Computed values

DFT (r2SCAN) predicts that LiMg3V3O7 [R3] has a density of 4.42 g/cm³, an energy above competing phases of 9 meV/atom and a cohesive energy of 5.55 eV/atom.
DFT (r2SCAN) predicts that Hf16Nb17Ge15 [Cm] has a density of 10.44 g/cm³, an energy above competing phases of 35 meV/atom, a cohesive energy of 6.23 eV/atom and a states at Fermi level of 0.42 per eV per atom.
DFT (r2SCAN) predicts that NbSi [Cmcm] has a density of 6.55 g/cm³, an energy above competing phases of 40 meV/atom, a cohesive energy of 6.15 eV/atom and a states at Fermi level of 0.51 per eV per atom.
DFT (r2SCAN) predicts that CaBiAlTiO6 [R3] has a density of 6.19 g/cm³, an energy above competing phases of 34 meV/atom and a cohesive energy of 5.82 eV/atom.
DFT (r2SCAN) gives LiY7Si8 [Pmmn] a density of 4.14 g/cm³, an energy above competing phases of 29 meV/atom, a cohesive energy of 5.04 eV/atom and a states at Fermi level of 0.45 per eV per atom.
r2SCAN+rVV10 gives Ac6NiI10 [P-1] a density of 5.80 g/cm³, an energy above competing phases of 35 meV/atom and a cohesive energy of 3.93 eV/atom.
DFT (r2SCAN) gives PtTi9O20 [Cmmm] a density of 5.00 g/cm³, an energy above competing phases of 17 meV/atom and a cohesive energy of 6.53 eV/atom.
r2SCAN+rVV10 gives CaInTe2 [P4/mmm] a density of 5.47 g/cm³, an energy above competing phases of 58 meV/atom, a cohesive energy of 3.59 eV/atom and a states at Fermi level of 0.28 per eV per atom.
hybrid DFT (HSE06) gives Ni2Cu3Zn4Sn [R3m] a density of 8.57 g/cm³ and an energy above competing phases of 47 meV/atom.
DFT (r2SCAN) gives La2Th2CN3 [R-3m] a density of 8.92 g/cm³, an energy above competing phases of 17 meV/atom, a cohesive energy of 6.56 eV/atom and a states at Fermi level of 0.21 per eV per atom.
DFT (r2SCAN) gives lithiated spinel LiVO2 a density of 4.29 g/cm³, an energy above competing phases of 38 meV/atom and a cohesive energy of 5.53 eV/atom. Experiment gives it a density of 4.23 g/cm³ (high-pressure form, cubic, single crystal).
r2SCAN+rVV10 predicts that Ta3Pd6Hg2 [Pmmn] has a density of 14.34 g/cm³, an energy above competing phases of 31 meV/atom, a cohesive energy of 5.18 eV/atom and a states at Fermi level of 0.51 per eV per atom.